Calculated properties

Task: estimate the rev-vdW-DF2 result for MoO2F2 adsorbed on Mo(110) with an H precoverage of 10.7 nm⁻² (lateral cell area: 1.12 nm²).
Answer: shortest bond from adsorbate Mo to surface Mo 2.60 Å, shortest bond from adsorbate O to surface Mo 2.08 Å, Mo-F bond length within the adsorbate 1.89 Å and Mo-O bond length within the adsorbate 2.08 Å

Task: estimate the r2SCAN+rVV10 result for fluorinated monoclinic HfO2(001), with 7.6 bridging F per nm², after adsorbing 5.7 HF per nm² (1.05 nm² cell) (remark: a rebuilt layer, which a real surface needn't reach; the starting surface has a lower form).
Answer: number of broken back bonds in the cell 2